In experiments on WEuO4 (I41/a), a = 5.411, c = 11.936 Å (scheelite type). Calculations on scheelite-type WEuO4 with r²SCAN+D4 yield a lattice constant a of 5.361 Å and a lattice constant c of 11.675 Å.
Measurements on NaNbO3 (Pbcm) find a = 3.915 Å (perovskite, on the paper's own axes). Calculations on P-phase NaNbO3 (space group Pbcm) with r²SCANh yield a lattice constant a of 5.488 Å, a lattice constant b of 5.565 Å and a lattice constant c of 15.409 Å.